Si (100) contacted by TiN by r2SCAN with HSE06 band edges (remark: this method failed a lab check: a barrier's change between two nitrides or other such compounds on Si or Ge) -> n-SBH 0.628 eV, p-SBH 0.491 eV; vs measured: TiN on Si: Schottky barrier for electrons 0.55 eV ((100) face, n-type, polycrystalline contact, I-V), Schottky barrier for holes 0.69 eV (p-type, as-deposited reactively sputtered TiN film)
C (0001) (P6₃/mmc)/BaCO₃ (100) (Pnma) contact by r2SCAN+rVV10 with HSE06 band edges (remark: this method failed a lab check: a barrier's change between two metals on one substrate) -> n-SBH 3.97 eV, p-SBH 2.30 eV
Pd (110) (Fm3̄m)/Sr₂B₂O₅ (001) (P2₁/c) contact by r2SCAN+rVV10 with HSE06 band edges (remark: this method failed a lab check: a barrier's change between two metals on one substrate) -> n-SBH 2.84 eV, p-SBH 3.33 eV
GaP (110) contacted by NbB₂ by r2SCAN with HSE06 band edges (remark: this method failed a lab check: a barrier's change between two contacts on one III–V crystal; this method failed a lab check: a barrier's change between two nitrides or other such compounds on Si or Ge) -> n-SBH 1.16 eV, p-SBH 1.07 eV
YbPd (110) (Pm3̄m)/P₂O₅ (100) (Pnma) contact by r2SCAN+rVV10 with HSE06 band edges (remark: this method failed a lab check: a barrier's change between two metals on one substrate) -> n-SBH 0.402 eV, p-SBH 7.20 eV
Mo (110)/BaWO₄ (101) (scheelite structure) interface by r2SCAN+rVV10 with HSE06 band edges -> n-SBH 1.84 eV
Cu₂GeTe₃ (010) (Imm2)/GeO₂ (110) (P4₂/mnm) contact, lattice match 2 by r2SCAN+rVV10 with HSE06 band edges (remark: this method failed a lab check: a barrier's change between two metals on one substrate) -> n-SBH 0.0192 eV, p-SBH 3.73 eV
BaGe on Ge(110) by r2SCAN with HSE06 band edges -> n-SBH 0.438 eV, p-SBH 0.214 eV